First-principles data

Within PBEsol on rescaled r²SCAN geometries, H migration by the interstitial mechanism in Nb2N (P-31m) (remark: not checked against measurements; reaching this path from the most stable site may cost more) is found to have a 3D migration energy barrier E<sub>m</sub> without zero-point correction of 1.04 eV and a 3D diffusion barrier with r2SCAN zero-point correction of 1.11 eV.

The Si-N pair (Si<sub>Hf</sub>–N<sub>i</sub>) in monoclinic hafnium dioxide (charge +3, C1 symmetry, local vibrational mode: the highest of 4) was studied in PBEsol at r²SCAN's lattice (remark: its lab check passed, but had no case like this), where its harmonic vibrational wavenumber equals 1104 cm⁻¹.

near-interface oxygen vacancy in a-SiO<sub>2</sub>/a-InGaZnO<sub>4</sub>, structural model 2 (6.6 Å from interface 1 in a-InGaZnO<sub>4</sub>, coordinated by 3 Ga and 1 In) was studied in r2SCAN (remark: one site in one model; a metastable level in HSE06; the glass itself may hold the carrier; the same calculation in HSE06 missed its lab check), where its trap energy E<sub>T</sub> − E<sub>V</sub> for the +1/0 transition, with respect to the a-InGaZnO<sub>4</sub> valence band equals 1.12 eV.

Within r2SCAN, an O atom (bonded to 2 In and 1 Ga; 3.05 Å from the defect) at interstitial H (charge -1; as H on metal; nearest metals In at 1.9 Å, In at 2.0 Å, Ga at 2.6 Å, Ga at 3.1 Å and In at 3.1 Å) in amorphous mixed oxide of indium, gallium and zinc in the atomic proportions 2:2:1 (remark: such values missed their lab check; a learned potential made the glass; usually not the lowest form at this charge) is found to have a ¹⁷O quadrupole coupling constant (C_Q) of 5.51 MHz and a η<sub>Q</sub> of 0.47.

Within r²SCAN+rVV10, 2,2,6,6-tetramethyl-3,5-heptanedione (enol) adsorbed on Si(100)-(2×1), with one H on each dimer atom (coverage 0.42 per nm², intact) (remark: at best metastable, as a reacted form is lower in r2SCAN+rVV10) is found to have a shortest non-bonded adsorbate H to surface H distance of 2.27 angstrom and a maximum adsorption-induced C–C bond length change of 0.010 angstrom.

CH<sub>2</sub>N* → CH<sub>2</sub>* + N* on the Si-terminated tetragonal WSi<sub>2</sub>(112) surface was studied in rev-vdW-DF2 (remark: this method missed its lab check; the surface itself rearranges), where its activation barrier relative to the adsorbed reactant equals 0.98 eV.

Within HSE06 on r²SCAN+rVV10 geometries, Ge-substituted α-PbO<sub>2</sub>-type TiO<sub>2</sub> (5 Ge_Ti per 8 f.u.) (single SQS, zero stress, space group P1) (remark: not checked against measurements; the α-PbO2-type cell's phonons weren't tested) is found to have a calculated VBM–CBM gap of 4.21 eV.

Within optB88-vdW//rev-vdW-DF2, the reaction Rh(cyclo[CCHCHCHCH])* → Rh* + cyclo[CCHCHCHCH]* on Rh(111) (remark: the same calculation in rev-vdW-DF2 missed its lab check) is found to have an activation barrier relative to the adsorbed reactant of 0.87 eV.

Interstitial Cu at the quadruple Shockley stacking fault (4,4) on (0001) in SiC (P63mc) (4H polytype, Zhdanov numbers counted towards the Si face, charge +1, relative to its lowest site in the bulk on the polar fault's lower-energy side) was studied in r²SCAN (VASP) (remark: not checked against measurements; uncertain by about 0.01 eV from the potential step across the fault), where its E<sub>site</sub> (0.3 Å from the fault midplane toward the cation face, neighbors: 3 C) equals 0.451 eV, its site energy E<sub>site</sub> for a position adjacent to 4 C and offset 2.2 Å from the middle of the fault toward the anion-polar face equals 0.104 eV, its site energy at 2.2 Å from the fault center toward the cation face, next to 4 Si and 6 C equals 1.760 eV, its E<sub>site</sub> (2.8 Å from the fault midplane toward the anion face, neighbors: 4 Si + 6 C) equals 1.697 eV, its E<sub>site</sub> (2.8 Å from the fault midplane toward the cation face, neighbors: 4 C) equals 0.133 eV and its site energy E<sub>site</sub> for a position adjacent to 4 C and offset 4.7 Å from the middle of the fault toward the anion-polar face equals 0.050 eV.

Within PBE0-D3(BJ)/SMD//B3LYP-D4 with 12 explicit outer waters, the aqueous equilibrium [TaF(OH)4(H2O)] ⇌ [TaF(OH)5]⁻ + H⁺ (remark: the same calculation in ωB97M-V/SMD missed its lab check; the method's mean absolute error on like measurements is 2.2 log units) is found to have an acidity constant pK_a at 25 °C of 6.7.

Within r²SCAN+rVV10, wz-GaN with O impurities on 6.25% of anion lattice sites, compensated by vacancies on 2.08% of cation lattice sites (unstressed, Ga<sub>47</sub>N<sub>45</sub>O<sub>3</sub> simulation cell, collective (uniform) polarization switching through a layered hexagonal intermediate structure) (remark: not checked against measurements) is found to have a switching barrier E<sub>b</sub> of 450.5 meV per formula unit and a ΔE(reversed − initial), same dopant site occupancy of 0.0 meV per formula unit.

F on O's site next to Mg on In's site in bixbyite In2O3 (Ia-3) (in its lowest form at each charge) was studied in HSEsol (remark: not checked against measurements), where its defect relaxation volume for q = 0 equals -3.2 Å³, its lowest (most negative or least positive) strain derivative of the formation energy among defect orientations, (001) biaxial tension, q = 0 equals 31 meV/%, its max. slope of formation energy vs. (001) biaxial tensile strain across orientational variants of the defect, charge 0 equals 39 meV/%, its rate of change of the formation energy with uniaxial-stress tensile strain along [110], q = 0, lowest value over orientations equals 5 meV/% and its rate of change of the formation energy with uniaxial-stress tensile strain along [110], q = 0, highest value over orientations equals 22 meV/%.

Within PBEsol, the band of the symmetric N-H stretch of NH2 bonded to Si (one mode per cell) at the reacting site before the step N-MoF5* + NH3 → N-MoF4(NH2)* + HF (earlier: MoF6 binds at N-H and loses F as HF; one surface proton had also moved) on β-phase Si<sub>3</sub>N<sub>4</sub> (0001) surface with areal densities of 6.0 NH<sub>2</sub>/nm² and 6.0 NH/nm² (1.5 nm² surface cell) is found to have a mean internuclear distance r of the bonds taking part in the stretch of 1.022 angstrom.

Within r²SCAN-D4/SMD//B3LYP-D4, Si–N scission by OH⁻(aq) in SiH<sub>2</sub>(NH<sub>2</sub>)-NHSiH<sub>3</sub> (H-rich nitride/polysilazane cluster model) (with 3 extra explicit water molecules and 1 M etchant, via an associative route) (remark: this method missed its lab check; ωB97M-V's Si-N barriers are far below those from measured etch rates) is found to have a Gibbs free energy barrier at 25 °C (largest rise from the reactants or any preceding minimum) of 44.0 kJ/mol and a base-10 logarithm of the per-bond Eyring rate in s⁻¹ at 25 °C and an etchant concentration of 1 mol L⁻¹ of 5.1.

The etch step H(g) → H (on its neighbour Ge), with the surface's Ge-Ge parted (the first reaction of H• near the Si-Ge back bond of (*Ge)(*Si)SiH2; once the site has reacted with 1 H2) on Si0.5Ge0.5(100)-(2×1), with one H on each dimer atom (at a site where one Ge atom starts bonded to Si at 2.39, Ge at 2.43, Ge at 2.44, Ge at 2.45 Å, 1.22 nm² cell) was studied in rev-vdW-DF2//r²SCAN+rVV10 (remark: not checked against measurements; one random arrangement of the alloy), where its ΔE<sub>rxn</sub> (separated reactants → product) equals -1.04 eV.

Within harmonic transition-state theory on rev-vdW-DF2, the reaction Ru(C6H6)(tmm)* → Ru(cyclo[CCHCHCHCHCH])(tmm)* + H* on Ru(0001) (tmm: trimethylenemethane) (remark: this method missed its lab check on barriers) is found to have a log10(k<sub>1</sub>/s⁻¹), forward step, T = 200 °C of 6.6, a log10(k<sub>1</sub>/s⁻¹), forward step, T = 300 °C of 7.6, a log10(k<sub>1</sub>/s⁻¹), forward step, T = 400 °C of 8.3, a log10 of the reverse rate constant in s⁻¹ at 300 °C, per site at unit coverages of -20.9 and a log10 of the probability of reaction per surface impingement from the gas at 300 °C of 0.0.